RPBE predicts that C on Ge's site next to interstitial F in diamond-cubic Ge [Fd-3m] (at the measured lattice, charge -1, C2v symmetry) (remark: the cell may be too small) has a C–Ge separation averaged over 4 neighbours of the defect's carbon atom (64-site supercell, single-k-point sampling) of 2.107 Å and a F–Ge separation averaged over 2 neighbours of the defect's fluorine atom (64-site supercell, single-k-point sampling) of 2.192 Å.